Formula, Symmetry, Case, Theory, Remark, Result, experiment
the gas-phase dissociation SeH(SiMe3) → SeH + SiMe3, -, -, ωB97M-V//ωB97X-D3(BJ), not checked against measurements, bond dissociation energy at 0 K 3.55 eV, -
reaction ZrCl3* → ZrCl2* + Cl* on Si-terminated ZrSi2(021) (axes c < a < b), -, -, RPBE//rev-vdW-DF2, this method puts whole depositions too far uphill, reaction energy (each species adsorbed separately) -0.04 eV, -
CH2NH2* dissociation into CH2* and NH2* on Ni(111), -, -, optB88-vdW//rev-vdW-DF2, not checked against measurements, reaction energy (each species adsorbed separately) -0.03 eV, -
MgAl2O4 spinel, Fd-3m, C on Al's site, DD-RSH-CAM, this method missed its lab check on levels, emission width at 300 K (hole capture at charge 0) 1.21 eV, -
half-Heusler BiCuMg, -, -, GGA-PBEsol, -, lattice constant a 6.337 Å, a = 6.26 Å
hydroxylated α-cristobalite SiO2(101) with 4.9 single silanols per nm², -, "reaction O-SiH2I* + NH3 → O-SiH2(NH2)* + HI (co-reactant's ligand exchange; following O-H* + SiH2I2 → O-SiH2I* + HI; the grafted Si is bonded to one O of the surface), surface cell area 1.63 nm²", r2SCAN+rVV10, the saddle covers only part of the step, lower bound on the transition state's imaginary frequency 69 cm-1, -
Cl⁻ substitution at [HfCl2(OH)4]²⁻ in water (consuming H⁺ and giving [HfCl3(OH)3]²⁻ + H2O), -, -, ωB97M-V/SMD//B3LYP-D4 with 12 explicit outer waters, "not checked against measurements, and ωB97M-V/SMD's mean absolute error on binding constants is 1.8 log units", log10 of the equilibrium constant at 25 °C 2.6; standard Gibbs energy of reaction at 25 °C -14.8 kJ/mol, -
Si–Si bond cleavage by water in the Si cluster model Si(SiH3)2(OH)-SiH3 in the aqueous phase, -, "associative route in pure H₂O, 6 explicit waters in addition to the reactants", ωB97M-V/C-PCM//B3LYP-D4, this method missed its lab check, "Gibbs energy of the reactant complex relative to the separated reactants (25 °C) 12.2 kJ/mol; Gibbs energy of the first transition state relative to the separated reactants (Si-O forms and 2 H transfers, 25 °C) 97.7 kJ/mol; Gibbs energy of the first intermediate relative to the separated reactants (adduct, 25 °C) 97.0 kJ/mol; Gibbs energy of the second transition state relative to the separated reactants (Si-Si breaks and H transfer, 25 °C) 102.9 kJ/mol; Gibbs energy of the second intermediate relative to the separated reactants (with the bond broken and a new group on the center, 25 °C) 90.8 kJ/mol; Gibbs energy of the product complex relative to the separated reactants (25 °C) -76.8 kJ/mol", -
tetragonal (P42/nmc) ZrO2:Gd with Gd at a cation-site fraction of 6.25% and compensating V_O at an O-site fraction of 1.56%, -, "epitaxially strained to the (001) plane of the polar phase at -3% biaxial strain, in its own lowest-energy orientation, single Zr30Gd2O63 SQS", r2SCAN+rVV10, -, density 6.371 g/cm³; effective polar phonon frequency 255 cm-1, -
unsupported (011) nanosheet comprising 8 cationic layers of orthorhombic Pca21-ZrO2, -, "c is the polar axis, 1 O per 38 Å² exchanged for F on each surface (2 F per O), faces assigned from the as-cleaved polarization", r2SCAN+rVV10, "not checked against measurements; the film left that phase as it relaxed, and what it became depends on the search", mean bond length of F bound to 1 cation (at the polarization's negative face) 1.91 Å; mean Bader charge of F bound to 1 cation (at the polarization's negative face) -0.70 e; mean bond length of F bound to 2 cations (at the polarization's negative face) 2.19 Å; mean Bader charge of F bound to 2 cations (at the polarization's negative face) -0.80 e; mean bond length of O bound to 3 cations (at the polarization's negative face) 2.11 Å; mean Bader charge of O bound to 3 cations (at the polarization's negative face) -1.30 e, -
"Ir(111)-(2×2)-O (θ = 1/4, fcc sites)", -, "O atom (in C6H15O3Si; bonded to C and Si; one of 2 alike) of reacted Si(OEt)4 (split into C6H15O3Si (on Ir and O) and C2H5O (on Ir)), θ = 0.98 nm⁻²", RPBE ΔSCF on r2SCAN+rVV10 geometries, "its lab check passed, but had no case like this; other products may be lower", "core-level O 1s binding energy (from the Fermi level, calibrated to one measured line) 531.32 eV", -
"partially Cl-substituted Si(110):H (one H per top Si atom, 9.6 H nm⁻² exchanged for Cl)", -, "reaction H(surface) + 1/2 Cl2(g) → Cl(surface) + 1/2 H2(g), surface unit cell of 1.25 nm²", RPBE//r2SCAN+rVV10, r2SCAN+rVV10 missed its lab check on metals, mean reaction energy (from zero up to this coverage) -1.17 eV, -
gas-phase reaction InMe2(dmp) + H2O → InMe(OH)(dmp) + CH4, -, dmp: 3-dimethylaminopropyl, transition-state theory on PBE0-D3(BJ), not checked against measurements; the barrier from the reactants' complex may be much higher, log10 of the rate per molecule in s⁻¹ under 100 Pa of the co-reactant (200 °C) -4.3; log10 of the rate per molecule in s⁻¹ under 100 Pa of the co-reactant (300 °C) -3.1; log10 of the rate per molecule in s⁻¹ under 100 Pa of the co-reactant (400 °C) -2.3, -
(CH3)3CNH adsorbed on the Si-terminated (10-11) surface of hexagonal MoSi2, -, -, RPBE//rev-vdW-DF2, the same calculation in rev-vdW-DF2 missed its lab check, "formation energy (against CH4(g), NH3(g) and H2(g)) 3.12 eV", -
gas-phase dissociative electron attachment e⁻ + Ga(NEt2)3 → Ga(NEt2)2 + NEt2⁻, -, -, PBE0-D3(BJ)//ωB97X-D3(BJ), not checked against measurements, thermochemical threshold energy at 0 K 2.40 eV, -
InCu4Mg, #216, crystal structure from r2SCAN, r2SCAN + SOC, -, product ρλ of resistivity and mean free path (constant mean free path) 8.66 ×10⁻¹⁶ Ω m², -
adsorbate-free Si(001)-(2×1), -, "reaction AsH3(g) → AsH2* + H* (dissociative adsorption; AsH2 goes to the Si atom and H to the Sn atom) at the two atoms of one dimer (bare Si and bare Sn), surface cell area 2.36 nm²", transition-state theory on RPBE//r2SCAN+rVV10, r2SCAN+rVV10 missed its lab check on barriers; a lower path may exist, "log10 of the rate of crossing the barrier in s⁻¹ (from the gas at 1 Torr, per free site, 400 °C) -0.9; log10 of the rate of crossing the barrier in s⁻¹ (from the gas at 1 Torr, per free site, 600 °C) -0.2; log10 of the rate of crossing the barrier in s⁻¹ (from the gas at 1 Torr, per free site, 800 °C) 0.4; log10 of the rate of crossing the barrier in s⁻¹ (from the gas at 1 Torr, per free site, 1000 °C) 0.7; log10 of the rate constant of crossing the barrier in s⁻¹ (from the adsorbed state, 400 °C) 6.5; log10 of the rate constant of crossing the barrier in s⁻¹ (from the adsorbed state, 600 °C) 7.9", -
SnPtSr, #62, "geometry optimized at the r²SCAN level, axis convention b < a < c", r²SCAN, -, ballistic conductance per area (across the (111) plane) 0.335 ×10¹⁵ S/m², -
Hf in place of one W atom 5.1 Å below the Si-terminated tetragonal WSi2(112) surface, -, -, BEEF-vdW on rescaled rev-vdW-DF2 geometries, the same calculation in rev-vdW-DF2 missed its lab check on pure metals, "substitution energy (Hf taken from solid Hf, W returned to solid W) 0.40 eV", -
non-crystalline In–Ga–Zn oxide with [In]:[Ga]:[Zn] = 2:1:1, -, "O atom (bonded to 3 In; 3.63 Å from the defect) at interstitial H (charge +1; as a hydroxyl; nearest metals Zn at 2.3 Å, Zn at 2.3 Å, In at 2.6 Å, Ga at 2.8 Å and In at 3.0 Å)", HSE06 on r2SCAN geometries, such values missed their lab check; a learned potential made the glass, quadrupole coupling C_Q of ¹⁷O 5.14 MHz, -
HCO adsorbed on Si-terminated PtSi(011) (axes b < a < c), -, -, rev-vdW-DF2, -, shortest bond from adsorbate C to surface Si 1.91 Å; shortest bond from adsorbate C to surface Pt 2.28 Å; shortest bond from adsorbate O to surface Si 1.71 Å; C-H bond length within the adsorbate 1.10 Å; C-O bond length within the adsorbate 1.40 Å, -
"surface reaction CH3C(C)CH2_ads → CH3C(C)CH_ads + H_ads on NiAl(110), Al/Ni termination", -, -, RPBE//rev-vdW-DF2, -, activation barrier from the adsorbed reactant 1.23 eV, -
hydrogen-free a-SiOC containing 9 at.% carbon (Si42C10O64 cell), -, "reaction Si-C + NH3 → Si-NH2 + H-C of one molecule with one Si-C bond, at one 2.05 Å bond picked for a low transition state, with the attacked Si bonded to 2 O and 2 C, and the leaving C to 4 Si at angles of 100°, 101° and 113° to the bond, at the transition state", r2SCAN+rVV10, the glass is a bond-switching model, imaginary wavenumber with the rest of the glass held still 911 cm-1; distance from the attacked Si to the leaving C 3.28 Å; distance from the attacked Si to the molecule's N 1.78 Å; distance from the molecule's N to the transferred H 1.24 Å; distance from the leaving C to the transferred H 1.48 Å, -
CF2O adsorbed on the W (110) facet, -, -, rev-vdW-DF2, "some starts fell apart, so it may be short-lived", zero-point energy change on adsorption -0.05 eV; net Bader charge on the adsorbate -1.25 e; work function change on adsorption (one adsorbate per 1.14 nm²) 0.25 eV; highest harmonic wavenumber of the adsorbate 953 cm-1, -
monoclinic HfO2, P21/c, "Cr on Hf's site, charge -2, spin 2, about C1 symmetry, nucleus: O with 2 Hf at 1.99 to 2.07 Å and 1 Cr at 2.00 Å, 2.0 Å from the atom with the most spin", HSE06, -, isotropic ¹⁷O hyperfine coupling a 2.94 MHz; axial ¹⁷O hyperfine coupling b (A∥ = a + 2b) 0.28 MHz; net spin on the atom (in its Voronoi cell) 0.030 electrons; net s spin on the atom (in its PAW sphere) -0.002 electrons; net p spin on the atom (in its PAW sphere) -0.006 electrons, -
Pd3Bi2S2, C2/m, "r2SCAN structure, axes c < b < a", LAK + Boltzmann transport with a constant mean free path, the same calculation in r2SCAN missed its lab check; so anisotropic that a polycrystal's value can lie far from the mean, apparent carrier density from the size of the mean Hall coefficient at 295 K 3.58 ×10²² cm⁻³; Hall mobility at 295 K per nm of mean free path 0.708 cm²/(V s), -
Mg at the Σ7 (21-30)[0001] symmetric tilt grain boundary in hcp Ru, -, one solute atom per 0.61 nm², r²SCAN, not checked against measurements; the host has moments that may be an artifact, free-surface segregation energy from a substitutional site in bulk Ru (negative if bound) (solute at its most stable site on either fracture surface) -2.32 eV, -
"Ge(100)-p(2×2) (clean, buckled dimers)", -, "C atom (in CH3; bonded to 3 H, and to Ge of the surface) of reacted InMe3 (split into C2H6In (on Ge) and CH3 (on Ge)), θ = 0.78 nm⁻²", r2SCAN on r2SCAN+rVV10 geometries, other products may be lower, "Bader charge of C (ground state) -0.34 e; Bader charge of C (with the core hole, counting its charge) -1.20 e; adsorbate's gain of Bader electrons with the core hole (which overstates the charge transfer) 0.40", -
non-crystalline In–Ga–Zn oxide with [In]:[Ga]:[Zn] = 2:3:1, -, "O atom (bonded to 2 In, 1 Ga and 1 Zn; 3.59 Å from the defect) at interstitial H (charge -1; as a hydroxyl; nearest metals Ga at 2.3 Å, Ga at 2.4 Å, Ga at 2.5 Å, In at 2.5 Å and In at 2.8 Å)", LAK on r2SCAN geometries, "such values missed their lab check; a learned potential made the glass; it may ionize in a larger cell; metals trap two of the electrons, and in HSE06 such forms are almost never as stable as charge +1", quadrupole coupling C_Q of ¹⁷O 2.95 MHz, -
non-crystalline In–Ga–Zn oxide with [In]:[Ga]:[Zn] = 5:1:6, -, "Ga atom (bonded to 4 O at 1.79 to 1.89 Å), quenched, defect-free, sample ID 3", HSE06 on r2SCAN geometries, such values missed their lab check; a learned potential made the glass, quadrupole coupling C_Q of ⁷¹Ga 32.1 MHz, -
gaseous ZrEt4⁻, -, "doublet, anion of: tetraethylzirconium", ωB97X-D3(BJ), -, Hirshfeld charge on the Zr atom 0.50 e; Hirshfeld charge on each ethyl ligand -0.37 e; Hirshfeld spin population on the Zr atom 0.78; Hirshfeld spin population on each ethyl ligand 0.05, -
subsurface H interstitial in Cu(110), -, "areal hydrogen concentration 1.8 nm⁻², lowest-energy configuration with the atom in the first 2.15 Å below the surface", BEEF-vdW on rescaled rev-vdW-DF2 geometries, the same calculation in rev-vdW-DF2 missed its lab check on pure metals, "absorption energy (H taken from gaseous ½ H2, negative if exothermic) 0.62 eV; energy relative to H on the surface 0.51 eV", -